α-Al2O3 (R-3c), Ir on Al's site, charge -1, spin 1/2, about C1 symmetry, nucleus: Al with 6 O at 1.82 to 2.03 Å, 2.75 Å from the atom with the most spin / HSE06 / ²⁷Al quadrupolar coupling constant -2.12 MHz / nuclear quadrupole coupling asymmetry η 0.65 / N↑ − N↓ in the atom's Voronoi cell 0.000 electrons / s-orbital spin population in the atom's PAW sphere -0.001 electrons / p-orbital spin population in the atom's PAW sphere -0.001 electrons